{"formula": "triclinic C7H5NS5", "sg": "P-1", "case": "uniaxial strain ∥ [100]: -0.5%", "xc": "HSE06+D3(BJ)", "calculated min. direct gap [eV]": 1.954}
{"formula": "orthorhombic Ir3Fe", "sg": "Cmcm", "case": "biaxially strained by +1% in the (001) plane", "xc": "r²SCAN", "density of electronic states g(E) within roughly 0.4 eV on either side of the Fermi level [states/eV per atom]": 0.856, "largest single-site spin moment (m_max) [μ_B]": 3.071}
{"formula": "cubic Ni8N", "sg": "Fm-3m", "case": "uniaxial strain ∥ [001]: +1%", "xc": "PBEsol", "V/N [A^3/atom]": 10}
{"formula": "triclinic BaNa2GeSSe3", "sg": "P1", "xc": "PBEsol", "ΔE_f [eV/atom]": -1.1}
{"formula": "Pt3Ir2Co5", "sg": "P3m1", "case": "+2.25% biaxial strain in the (0001) plane, other dimensions held", "xc": "PBEsol", "remark": "doubtful", "energy relative to the unstrained structure [meV/atom]": 23.62}
{"formula": "MgZnSe2", "sg": "R3m", "case": "+2.4% biaxial strain in the (10-10) plane, other dimensions held", "xc": "PBEsol", "hole effective mass (harmonic mean over directions) [m0]": 0.323, "energy relative to the unstrained structure [meV/atom]": 10.56, "mean in-plane stress σ_∥ (positive = tensile) [GPa]": 2.772}
{"formula": "triclinic C4H5BrN2O", "sg": "P-1", "case": "at a pressure of 2 GPa", "xc": "HSE12+SOC", "calculated min. direct gap [eV]": 5.146, "hole effective mass (harmonic mean over directions) [m0]": 2.420}
{"formula": "tetragonal MnFe2Sn", "sg": "P4/mmm", "xc": "SevenNet-0 (machine-learned potential)", "remark": "doubtful: it relaxed to a cell whose proportions differ from the given one's by over 8%", "elastic Debye temperature θ_D [K]": 187.4}
{"formula": "tetragonal ordered Cd0.25Hg0.25Zn0.5S", "sg": "I-42m", "xc": "WC", "calculated band gap E_g [eV]": 0.8}
{"formula": "SrPbTeO6", "sg": "P312", "xc": "HSE06", "electron effective mass [m0]": 0.43}
{"formula": "monoclinic SiCP2", "sg": "P2/m", "xc": "r²SCAN", "theoretical density [g/cm^3]": 3.062, "nearest-neighbor distance averaged over all atoms [angstrom]": 1.907}
{"formula": "cubic Lu6Ga2N", "sg": "Fm-3m", "xc": "HSE06", "compression modulus [GPa]": 70}
{"formula": "orthorhombic ordered Ta1.5Nb0.5Si", "sg": "Cmcm", "xc": "r²SCAN", "ΔE_f [eV/atom]": -0.6}
{"formula": "orthorhombic Nb11Ta", "sg": "Cmmm", "xc": "GFN1-xTB (tight binding)", "V/N [A^3/atom]": 19}
{"formula": "HfTiLiCuSn4", "sg": "Pmm2", "xc": "rSCAN", "density of electronic states g(E) within roughly 0.2 eV on either side of the Fermi level [states/eV per atom]": 0.525}
{"formula": "triclinic C18H12N6NiS4", "sg": "P-1", "case": "at a pressure of 1 GPa", "xc": "r2SCAN+D3(BJ)", "cell length a [angstrom]": 7.165, "lattice constant b [angstrom]": 8.726, "cell length c [angstrom]": 9.095, "theoretical density [g/cm^3]": 1.748, "nearest-neighbor distance averaged over all atoms [angstrom]": 1.208, "smallest first-neighbour distance of carbon [angstrom]": 1.078}
{"formula": "orthorhombic CBr4N2S3", "sg": "Pna2_1", "case": "at a pressure of 2 GPa", "xc": "TASK", "remark": "doubtful", "hole effective mass (harmonic mean over directions) [m0]": 2.357}
{"formula": "orthorhombic AlW3", "sg": "Immm", "xc": "r²SCAN", "V/N [A^3/atom]": 16}
{"formula": "orthorhombic Ca2TiSe4", "sg": "Cmmm", "xc": "SevenNet-l3i5 (machine-learned potential)", "ΔE_f [eV/atom]": -1.6}
{"formula": "orthorhombic Ga2SiO5", "sg": "Pnma", "case": "at a pressure of 6 GPa", "xc": "MACE-MPA-0 (machine-learned potential)", "V/N [A^3/atom]": 11}
{"formula": "cubic UAl2", "sg": "Fd-3m", "case": "uniaxial strain ∥ [001]: +1.6%", "xc": "PBEsol", "net magnetic moment μ [μB/atom]": 0.8}
{"formula": "orthorhombic ordered Mg0.5Zn0.5VO3", "sg": "Amm2", "case": "parallel spins", "xc": "GAM", "largest single-site spin moment (m_max) [μ_B]": 1.115}
{"formula": "monoclinic LiMn3O6", "sg": "C2/m", "xc": "PBEsol", "net magnetic moment μ [μB/atom]": 1.0}
{"formula": "tetragonal SrPb2SnTe4", "sg": "P4/mmm", "xc": "PET-OMat-S (machine-learned potential)", "V/N [A^3/atom]": 36}
{"formula": "tetragonal ordered Ba0.25Sr0.75S", "sg": "P4/mmm", "xc": "PBEsol", "remark": "without LO-TO splitting", "ω_max(Γ) [1/cm]": 251}
{"formula": "scheelite-type ZrSiO4", "case": "biaxially strained by -0.75% in the (110) plane", "xc": "r²SCAN", "remark": "doubtful", "electron effective mass [m0]": 3.79}
{"formula": "trigonal ordered YAs0.5Sb0.5", "sg": "P3m1", "xc": "SOGGA", "density of electronic states g(E) within roughly 0.4 eV on either side of the Fermi level [states/eV per atom]": 0.211}
{"formula": "bcc W", "xc": "r²SCAN", "density of electronic states g(E) within roughly 0.2 eV on either side of the Fermi level [states/eV per atom]": 0.394, "average Fermi velocity [10⁵ m/s]": 8.470, "polycrystalline shear modulus in the Voigt-Reuss-Hill approximation [GPa]": 160.9, "Hill-averaged Young's modulus [GPa]": 413.5, "second-order elastic constant C11 [GPa]": 554.2, "second-order elastic constant C12 [GPa]": 203.3, "expt.": "shear modulus = 160 GPa (isotropic-solid value), Young's modulus = 411 GPa (bcc), C11 = 501 GPa (cubic, single crystal, 293 K), C12 = 198 GPa (bcc, single crystal, 298 K)"}
{"formula": "tetragonal MoCoSi", "sg": "P4/nmm", "xc": "HSE06", "V/N [A^3/atom]": 12}
{"formula": "rhombohedral ordered In0.5Ga0.5As0.25Sb0.75", "sg": "R-3m", "case": "uniaxial strain ∥ [0001]: -2.25%", "xc": "r2SCAN-L", "remark": "doubtful", "density of electronic states g(E) within roughly 0.2 eV on either side of the Fermi level [states/eV per atom]": 0.605}
{"formula": "monoclinic Sr2Bi2O7", "sg": "C2/m", "xc": "r²SCAN", "cell length a [angstrom]": 7.261, "lattice constant b [angstrom]": 10.64, "cell length c [angstrom]": 5.682, "theoretical density [g/cm^3]": 5.450, "nearest-neighbor distance averaged over all atoms [angstrom]": 2.081, "∠(a, c) of the conventional cell [deg]": 101.8}
{"formula": "orthorhombic HfPtGe", "sg": "Pnma", "case": "biaxially strained by +0.5% in the (010) plane", "xc": "PBEsol", "V/N [A^3/atom]": 17}